First-principles data

According to r2SCAN, a substitutional nitrogen impurity at the phosphorus site in Sc₂PAs (R-3m, no. 166) (1-in-13 replacement) has a substitution energy of 0.88 eV.
At the HSE12 level, calcium magnesium ruthenium oxide (Ca₂MgRuO₆) (C2/m, no. 12) shows a largest spin moment on one atom of 1.269 μB.